PBE0-D3(BJ)/SMD//B3LYP-D4 gives HCl-mediated Ge–O bond scission in the SiGe model cluster Ge(SiH3)3-OH in water (with 3 extra water molecules treated explicitly, 1 mol L⁻¹ preassembled etchant, via an associative pathway) (remark: this method missed its lab check) a maximum Gibbs energy rise from the reactants or any minimum to a later transition state at 25 °C of 29.1 kJ mol⁻¹ and a log10(k_Eyring/s⁻¹) per bond at 25 °C with 1 mol/L pre-associated etchant of 7.7.
PBEsol ΔSCF on r²SCAN+rVV10 geometries gives an O atom (in C5H8O2; bonded to H and C; donating an H bond to O) of reacted acetylacetone (enol) (turned into C6H11O2 (with CH3 from the slab, on Si)) on amorphous SiO2 with 2.1 OSiMe3 and 2.1 OH per nm² (coverage 0.69 per nm²) (remark: its lab check passed, but had no case like this; one small patch, and a learned potential made the glass; the surface is metastable, as it has a lower form; other products may be lower) an O 1s BE (vs. E_vac of the adsorbate-free surface, one-point calibration to experiment) of 537.71 eV and an O 1s BE shift from the substrate signal of 0.16 eV.
LAK on r²SCAN geometries gives an O atom (bonded to 1 In and 2 Ga; 2.34 Å from the defect) at an O vacancy holding one H (charge -1; as H on metal; the missing O was bonded to 3 Ga; nearest metals Ga at 1.6 Å, In at 2.2 Å, Ga at 2.3 Å, Ga at 2.9 Å and Ga at 3.4 Å) in amorphous In-Ga oxide (In:Ga = 1:2) (remark: such values missed their lab check; a learned potential made the glass; metals trap two of the electrons, and in HSE06 such forms are almost never as stable as charge +1) an oxygen-17 quadrupolar coupling C_Q of 4.62 MHz.
PBEsol on HSE06 geometries predicts that magnesium incorporated on the hafnium sublattice complexed with the oxygen vacancy in HfO2 in Pca21, no. 29 (charge +1, spin 1/2, on the O site with 3 Hf at a mean 2.10 Å, about C1 symmetry, nucleus: Hf with 7 O at 2.04 to 2.24 Å, 2.24 Å from the atom with the most spin) (remark: this charge is never the stable one; the electron may be partly the host's own) has a spin-up minus spin-down electron count in the atom's Voronoi cell of -0.009 electrons.
r²SCAN+rVV10//rev-vdW-DF2 predicts that Al(C2H5)I adsorbed on Al-terminated D023-ZrAl3(110) (remark: the same calculation in rev-vdW-DF2 missed its lab check; some starts fell apart, so it may be short-lived) has a formation energy w.r.t. Al(s) + CH4(g) + HI(g) + H2(g) of -0.93 eV.
DD-PBE0 on HSE06 geometries predicts that fluorine incorporated on the oxygen sublattice complexed with phosphorus incorporated on the silicon sublattice in zircon-type HfSiO4 (charge -1, spin 1/2, about C1 symmetry, nucleus: Hf with 8 O at 2.04 to 2.29 Å, 3.46 Å from the atom with the most spin) (remark: this charge is never the stable one) has a spin-up minus spin-down electron count in the atom's Voronoi cell of 0.004 electrons.
RPBE predicts that H in an interstitial site of the (112) symmetric tilt grain boundary about [1-10] in θ-CuAl2 (areal solute density 1/0.83 nm⁻²) (remark: not checked against measurements; the fracture surfaces are metastable) has an effect of solute on work of separation, per solute atom, Rice-Wang (positive = cohesion-enhancing, negative = embrittling), ground-state solute site on either fracture surface of -0.80 eV.
binary-encounter-Bethe (BEB) theory on Hartree-Fock orbitals with an ωB97M-V threshold predicts that gaseous Cu(nacnac)(CNMe) (name: (N,N'-dimethyl-2,4-pentanediiminato)(methyl isocyanide)copper) (remark: not checked against measurements) has a maximum of the total ionization cross section σ_ion(E) for electron collisions of 30.0 Å² and an E(σ_max) for electron-impact ionization of 84 eV.
ωB97X-D3(BJ) predicts that ScH2Br + AlH3 → ScH3 + AlH2Br (gas-phase ligand exchange) has a ΔSr(T = 298 K, P = 1 bar) of -1.2 J/(mol K) and a zero-point vibrational energy contribution to the heat of reaction of -2.2 kJ mol⁻¹.
PBEsol predicts that HfO2:Mg,Ta (3.12 and 6.25 cat%, respectively) in the monoclinic P21/c phase (fully relaxed, single Hf29Ta2MgO64 SQS) has a one third of the trace of the static dielectric tensor at fixed strain of 18.8, a lowest eigenvalue of the clamped static dielectric tensor of 15.3, an intermediate principal clamped static permittivity ε^S of 19.4 and an ε_max^S (static, largest principal value) of 21.5.
r²SCAN ΔSCF on r²SCAN+rVV10 geometries predicts that a C atom (bonded to 3 H and Al, and to Si of the surface) of intact adsorbed AlMe2(OiPr) on bare β-Si3N4(0001) (coverage 0.67 per nm²) (remark: not checked against measurements; the surface is metastable, as it has a lower form; at best metastable, as a reacted form is lower) has a C 1s photoelectron binding-energy shift ΔEb, taking C bonded to 3 H and Al in gaseous Me2Al(O-i-Pr) as zero of 1.62 eV, an initial-state part of the C 1s shift (relative to C bonded to 3 H and Al in gaseous AlMe2(OiPr)) of 3.02 eV and a ΔEFS(C 1s) relative to C bonded to 3 H and Al in gaseous AlMe2(OiPr) of -1.40 eV.
r²SCAN+rVV10 gives one NO molecule on free-standing monolayer 1H-MoS2 with a vacancy of one Mo and all its six S neighbours (dissociated and chemisorbed) (remark: one such state, which may not be the lowest) a maximum atomic displacement in the sheet of 0.25 angstrom, a total spin moment Ms of 1 Bohr magnetons, a μ_anti,max (PAW sphere) of 0.15 Bohr magnetons and a largest magnitude among the atomic moments, PAW sphere of 0.43 Bohr magnetons.
ωB97M-V/SMD//B3LYP-D4 predicts that the aqueous cleavage of the Si-O bond of Si(C(CH3)3)(CH3)2-OSiH3 (a cluster model of a silylated oxide or low-k film) by acid hydrolysis with H3O⁺ (3 further explicit waters, etchant at 1 mol/L, direct path with no adduct) (remark: this method missed its lab check; probably too high, as the hydronium must stay beside the bond) has an electronic part (gas phase) of the Gibbs activation barrier at 25 °C of -1.9 kJ mol⁻¹, a continuum solvation component of the Gibbs free energy barrier at 25 °C of 45.4 kJ mol⁻¹, a ΔZPE‡ at 25 °C of 10.6 kJ mol⁻¹, a finite-temperature enthalpy correction to the Gibbs free energy barrier (without ZPVE) at 25 °C of -0.9 kJ mol⁻¹ and a -TΔS term in the Gibbs free energy barrier at 25 °C of 55.8 kJ mol⁻¹.
rev-vdW-DF2 predicts that SiH2OC(CH3)(CHC(CH3)(O))* → acac* + SiH2* on Pt(111) (acac: acetylacetonate) has a r(O···Si) of the scissile bond in the transition structure of 2.27 angstrom, a modulus of the imaginary harmonic frequency of the transition structure on a rigid slab of 123 cm^-1, a Q_ads^TS (Bader, net) of 0.84 e and an E_ZPE(TS) − E_ZPE(IS) of -0.07 eV.
binary-encounter-Bethe (BEB) theory on G0W0 levels//ωB97X-D3(BJ) gives gaseous NbI5 (name: niobium pentaiodide) (remark: not checked against measurements) a total ionisation cross section σ_ion for 70 eV electrons of 33.0 Å², a total ionisation cross section σ_ion for 100 eV electrons of 29.9 Å², a total ionisation cross section σ_ion for 200 eV electrons of 21.6 Å², a total ionisation cross section σ_ion for 500 eV electrons of 11.8 Å² and a total ionisation cross section σ_ion for 1000 eV electrons of 6.95 Å².
r²SCAN+rVV10//rev-vdW-DF2 gives Si3H8(ads) → SiH3SiH2SiH2(ads) + H(ads) on Mo3Si(110) (Si termination, O precoverage 17.0 nm⁻²) (surface cell area 1.35 nm²) (remark: the same calculation in rev-vdW-DF2 missed its lab check on clean surfaces' barriers; the surface itself rearranges; the layer rearranges into a lower form than its reference; an adsorbed state may be short-lived; it may split as it lands; the layer has a lower arrangement that the search missed; counts from the reactant's rearranged layer; the top may be too high, as its layer is in a higher form than the reactant's; the search may have missed a lower arrangement of the layer; may include a further rebuilding of the surface; a lower path, on which other bonds change too, may exist) an activation energy (Ea) relative to the adsorbed reactant state of 1.20 eV.
PBEsol ΔSCF on HSE06 geometries predicts that an O atom (bonded to 2 Hf at 2.12 to 2.19 Å and 2 Zr at 2.14 to 2.29 Å; 2.4 Å from the defect's centre; 5.1 Å into the orthorhombic Hf0.5Zr0.5O2 from the interface) at an O vacancy (charge 0; 5.9 Å into the orthorhombic Hf0.5Zr0.5O2 from the interface) in a stack of orthorhombic Hf0.5Zr0.5O2(100) on amorphous SiO2 (remark: atoms' shifts narrowly missed their lab check; one small model of the interface; the alloy is an ordered stand-in) has a ΔBE O 1s vs. the mean reference line in pristine orthorhombic Hf0.5Zr0.5O2 of 0.27 eV, an O 1s shift, initial-state part, relative to the mean line inside the defect-free orthorhombic Hf0.5Zr0.5O2 of 0.34 eV and a final-state contribution to the O 1s core-level shift relative to the average line inside defect-free orthorhombic Hf0.5Zr0.5O2 of -0.07 eV.
harmonic transition-state theory on optB88-vdW//rev-vdW-DF2 predicts that the reaction Rh(MeCp)(chd)* → Rh(cyclo[C(CH2)CHCHCHCH])(chd)* + H* on Rh(111) precovered with 5.7 NH per nm² (1.57 nm² cell, chd: 1,3-cyclohexadiene) (remark: the same calculation in rev-vdW-DF2 missed its lab check on clean surfaces' barriers; the barrier may be far too high, as the path may not begin at the reactant's lowest pose; may be too fast, as any rise to the separated fragments isn't counted) has a log10(k1/s⁻¹), forward step, T = 200 °C of 0.8, a log10(k1/s⁻¹), forward step, T = 300 °C of 2.9 and a log10(k1/s⁻¹), forward step, T = 400 °C of 4.4.
HSE06 (partly with r²SCAN force constants) + T-matrix predicts that tantalum incorporated on the aluminum sublattice in cubic AlP (q = +2) (remark: not checked against measurements; the defect's scattering is probably a little low; a charged defect's resonance can depend on the cell's size; from a small supercell, whose images affect the defect strongly) has a lowest phonon scattering resonance frequency (sharp or broad) from phase-shift analysis of 2.3 THz.
DD-PBE0 on HSE06 geometries gives carbon incorporated on the oxygen sublattice complexed with gallium incorporated on the aluminum sublattice in sapphire (Al2O3) (charge +1, spin 1/2, about C1 symmetry, nucleus: Al with 5 O at 1.87 to 2.01 Å and 1 C at 1.94 Å, 1.94 Å from the atom with the most spin) (remark: this charge is never the stable one; the isotropic part lacks core polarization) an a_iso(²⁷Al) of -33.6 MHz and a ²⁷Al anisotropic hyperfine constant b (A∥ = a + 2b) of 0.85 MHz.
PBEsol gives Ru substituting for Ni at the coincidence interface of NiAl(110) with Ru(0001) (one solute atom per 0.93 nm², matched at 8:15 surface cells, rotated by 30°, Ru strained by -0.2% and -2.2%) (remark: not checked against measurements; an idealized interface, with no sites tried inside the Ru) a ΔE_seg for the lowest-energy segregation site, bulk NiAl substitutional reference (negative = attractive) of -0.11 eV.
transition-state theory with Eckart tunneling on PBE0-D3(BJ)//ωB97X-D3(BJ) gives the protonolysis reaction TiF4(g) + HBr(g) → TiBrF3(g) + HF(g) (remark: the same calculation in ωB97M-V missed its lab check on rates) a log₁₀ of the second-order rate constant (cm³ molecule⁻¹ s⁻¹) in the infinite-pressure limit at 100 °C of -19.3, a log₁₀ of the second-order rate constant (cm³ molecule⁻¹ s⁻¹) in the infinite-pressure limit at 200 °C of -17.9, a log₁₀ of the second-order rate constant (cm³ molecule⁻¹ s⁻¹) in the infinite-pressure limit at 300 °C of -16.9 and a log₁₀ of the second-order rate constant (cm³ molecule⁻¹ s⁻¹) in the infinite-pressure limit at 400 °C of -16.2.
r²SCAN+rVV10 predicts that polar Pca2₁ Hf0.5Zr0.5O2 with cation-site Y and anion-site F fractions of 3.12% and 1.56% respectively (at zero stress, one Zr16Hf15YO63F SQS realization, spatially uniform switching, roles of polar and spacer layers exchanged) (remark: another path to the same state is lower) has a volume per cation at the transition state of 35.96 Å3 and a calculated energy band gap (at the transition state) of 5.1 eV.
optB88-vdW//rev-vdW-DF2 predicts that the reaction Ni(iPr-dad)* + O* → Ni* + CH3CH(CH3)NCH(O)CHNCH(CH3)CH3* on Ni(111) (iPr-dad: 1,4-diisopropyl-1,4-diazabutadiene) (remark: this method puts whole depositions too far uphill) has a ΔEr (each adsorbed species calculated separately) of 1.41 eV.
TASK on r²SCAN+rVV10 geometries gives an orthorhombic (Pca2_1) HfO2(001) ferroelectric capacitor with W(110) electrodes at zero bias (10 cation monolayers, bcc tungsten epitaxially strained to the film, atomically sharp interfaces, single domain, P measured from cubic fluorite) (remark: the same calculation in r2SCAN+rVV10 missed its lab check; includes any change in the interface's bonding) a change in the interfacial barrier EC − EF on ferroelectric switching (P away from minus toward the electrode) of -0.52 eV.
r²SCAN predicts that a Ga atom (bonded to 4 O; to 5 O without the defect; 2.40 Å from the defect) at an O vacancy (charge +2; the missing O was bonded to 3 In and 1 Ga; nearest metals In at 1.9 Å, In at 2.2 Å, Ga at 2.4 Å, In at 2.6 Å and In at 3.3 Å) in amorphous In-Ga-O with In:Ga = 3:1 (remark: not checked against measurements; a learned potential made the glass; without the cell's charged background, about 0.2 eV higher per unit of positive charge; with the core hole its sign may differ) has an initial-state ΔBE(Ga 1s) vs. the Ga mean in the defect-free film of 0.32 eV and an initial-state chemical shift of the Ga 1s XPS binding energy from the same atom's defect-free value of 0.23 eV.
r²SCAN+rVV10 predicts that a 5-atom Au cluster on TiN(111) capped by 1 ML F occupying the N sites of the following layer (most stable cluster geometry obtained, surface reaction not included) (remark: this method missed its lab check; a larger cell may hold a lower, longer shape; rests on an intact structure that is metastable against reacting with the surface; an idealized termination) has a fragmentation energy, N → 3 + 2 atoms, both fragments adsorbed of 2.52 eV.
RPBE//rev-vdW-DF2 predicts that CoCp2 adsorbed on Co/Si-terminated CoSi(100) precovered with 6.4 Cl per nm² (surface cell area 1.56 nm²) (remark: the same calculation in rev-vdW-DF2 missed its lab check on clean surfaces; includes a transfer of charge that depends on the cell, and is probably overstated; it binds differently on the clean surface) has an adsorption energy difference from the bare surface (positive if weaker) of -0.86 eV.
r²SCAN+rVV10 gives a single Ti adatom on monolayer h-BN under 3% of biaxial tension (remark: this method missed its lab check on metal adatoms) a ΔE_ads from the free atom (negative = exothermic) of -0.986 eV.
PBEsol gives interstitial nitrogen in rutile SnO2 (ground-state configuration along the migration path) (remark: a rival form or path lies close; the supercell may bias an open shell's anisotropy; not checked against measurements) a lowest principal value of the elastic dipole tensor for q = +1, EF = E_VBM (positive = expansive) of -1.9 eV, an intermediate principal value of the elastic dipole tensor (positive = expansive) for charge state +1, Fermi level at the VBM of 13.6 eV and a largest principal elastic dipole component, q = +1, Fermi level referenced to and set at the VBM (positive sign for lattice dilation) of 22.2 eV.
ωB97M-V/SMD//B3LYP-D4 with no outer waters gives aqueous [Au(C2HO4)(H2O)] (linear, singlet, ligand bound by 1 carboxyl O, protonated at carboxyl O; ligand, in any protonation state: oxalate) a Wiberg bond order between gold and the coordinated carboxyl oxygen of 0.37 and a Wiberg bond index for Au–O(aqua) of 0.30.
r²SCAN predicts that oxygen atom occupying an interstitial hole at the (11-22) twin grain boundary in WC-type TaN (areal solute density 1/0.84 nm⁻²) (remark: not checked against measurements) has a minimum segregation energy over all sites, referenced to an interstitial site in bulk TaN (negative = attractive) of -3.88 eV.